crystal  symmetry  case  functional  remark  result
ordered Hf$_{0.5}$Zr$_{0.5}$O$_{2}$  Pc  point defect N$_{O}$, on the O sublattice with 2 Hf and 2 Zr neighbours, average bond length 2.19 Å, total magnetization 1 μB for q = 0 and 0 μB for q = -1, in a metastable structure at q = 0  HSE06  one charge is never the lowest (negative U); the host also self-traps holes; such energies were too low in their lab check  photon energy of vertical emission on hole capture at charge -1, if radiative 0.39 eV; vertical valence-band-to-defect transition energy, initial charge 0 2.79 eV
bare Co(0001)  -  ordered monolayer of the phosphonic acid C10H6F17O3P (R-PO(OH)2 → RPO3* + H2, R = 1H,1H,2H,2H-perfluorodecyl), 3.81 molecules per nm², 2 per cell  rev-vdW-DF2  not checked against measurements  monolayer formation energy per molecule from the uncoated substrate and the vapor (negative values favorable) -1.97 eV; monolayer formation energy per unit area from the uncoated surface and the gas (negative if favourable) -7.5 eV/nm²; substrate work function before coating 5.23 eV
ZnSe  F-43m  Se vacancy at the Se core of the 30° Shockley partial, Burgers vector 1/6⟨112⟩, line along ⟨110⟩, glide plane (111), lowest core structure found, one defect per 16.0 Å of line  HSE06 on r²SCAN geometries  not checked against measurements; includes the potential of a charged line, which depends on the cell  Fermi level above the bulk VBM at which the defect at the core changes between charge states +2 and 0 1.87 eV
β-Ga$_{2}$O$_{3}$  C2/m  (Zn$_{Ga}$–In$_{Ga}$) defect complex, charge 0, spin 1/2, on the Ga site with 4 O at a mean 1.84 Å and the Ga site with 6 O at a mean 2.00 Å, about Cs symmetry, nucleus: O with 3 Ga at 1.84 to 1.92 Å, 2.78 Å from the atom with the most spin, mean of 2 alike  r²SCAN on HSE06 geometries  -  ¹⁷O NQCC 6.59 MHz; net unpaired spin inside the atomic Voronoi polyhedron 0.023 electrons
amorphous oxide of In and Zn in the atomic ratio 5:1  -  In atom (bonded to 6 O at 2.11 to 2.63 Å), defect-free quenched configuration #5  r²SCAN with semicore states  such values missed their lab check, which had only other elements; a learned potential made the glass  C_Q (e²qQ/h) of ¹¹⁵In 123 MHz
splitting of surface-bound MoF$_{6}$ into adsorbed MoF$_{5}$ and one fluorine adatom on the silicon-terminated (110) face of Mo$_{3}$Si precovered with 7.4 chlorine atoms per square nanometer  -  simulation cell of 1.35 nm² in the surface plane  harmonic transition-state theory on rev-vdW-DF2  this method missed its lab check on clean surfaces' barriers; the layer rearranges into a higher form than its reference, and a lower one may exist; may be too fast, as any rise to the separated fragments isn't counted  log10 k$_{f}$(200 °C) in s⁻¹ 10.7; log10 k$_{f}$(300 °C) in s⁻¹ 11.0; log10 k$_{f}$(400 °C) in s⁻¹ 11.2
reaction 2 Ni(iPr-dad)2(g) + 3 AlI3(g) → Ni2Al3(s) + 8 CH3CCH(g) + 8 HCN(g) + 15/2 H2(g) + 9 HI(g)  -  iPr-dad: 1,4-diisopropyl-1,4-diazabutadiene  rev-vdW-DF2  this method missed its lab check, putting depositions too far uphill  reaction energy (electronic) 37.88 eV; reaction free energy at 200 °C with each gas at 1 bar 13.44 eV; reaction free energy at 300 °C with each gas at 1 bar 9.21 eV; reaction free energy at 400 °C with each gas at 1 bar 4.97 eV
reaction Ti(CH3CH(CH3)O)2* → Ti(CH3CH(CH3)O)* + CH3CH(CH3)O* on Si/Ti-terminated C54-TiSi2(131) (axes a < b < c)  -  -  harmonic transition-state theory on r²SCAN+rVV10//rev-vdW-DF2  the same calculation in rev-vdW-DF2 missed its lab check on barriers  log10 k$_{f}$(200 °C) in s⁻¹ -4.7; log10 k$_{f}$(300 °C) in s⁻¹ -1.5; log10 k$_{f}$(400 °C) in s⁻¹ 0.8; log10 of the reverse reaction rate per site in s⁻¹ at unit coverages and 300 °C 8.0
hydrolytic Si–Cl bond cleavage by aqueous acid (H$_{3}$O⁺) in the Si(SiH$_{3}$)$_{3}$–Cl cluster model of halogen-etched Si  -  6 extra explicit H2O, [etchant] = 1 M, direct route, no adduct  PBE0-D3(BJ)/SMD//B3LYP-D4  this method missed its lab check; probably too high, as the hydronium must stay beside the bond  Gibbs energy change ΔG for forming the prereaction complex from the separated reactants at 25 °C 34.2 kJ mol⁻¹; free energy of activation (ΔG‡) measured from the separate reactants for Si-Cl bond rupture accompanied by Si-O bond formation and hydrogen transfer at 25 °C 49.5 kJ mol⁻¹; Gibbs free energy of the product complex relative to the separated reactants at 25 °C 23.0 kJ mol⁻¹
MgO(111) hydroxylated to 13.1 bridging OH per nm²  -  band of the Si-O stretch of O bonded to three Mg and Si (mixed with the symmetric Mg-O stretch of O bonded to three Mg and Si; one mode per cell) at the reacting site after the step O-H* + SiMe3(NMe2) → O-SiMe3* + HNMe2, lateral cell size 0.9 nm²  GGA-PBEsol  such values missed their lab check in r2SCAN+rVV10; the product may have lower forms  harmonic normal-mode frequency 948 1/cm
breakdown of (CH3)2NNH2* into N(CH3)2* and NH2* on an Mo(110) surface carrying a preadsorbed Cl layer of 8.0 atoms per nm²  -  supercell area of 1.12 nm²  rev-vdW-DF2  the barrier may be too high, as the path starts above the reactants' lowest state; the layer rearranges into a higher form than its reference, and a lower one may exist  r‡(N–N), breaking bond 1.84 Å; ν$_{imag}$ of the transition state (magnitude, slab frozen) 500 1/cm; net atomic Bader charges summed over the adsorbate in the transition state -0.16 e; ΔE$_{ZPE}$‡ for the forward reaction -0.08 eV
diamond-cubic Ge  Fd-3m  Cd on Ge's site, at the measured lattice, charge 0, spin 1, about C3v symmetry, nucleus: Ge with 4 Ge at 2.44 to 2.46 Å, 2.44 Å from the atom with the most spin, mean of 6 alike  HSE06  probably depends on the cell's size; sensitive to the k-mesh  net unpaired spin inside the atomic Voronoi polyhedron 0.035 electrons; net p-electron spin within the atom's projector augmented-wave sphere 0.019 electrons; integrated d spin density inside the atomic PAW sphere 0.003 electrons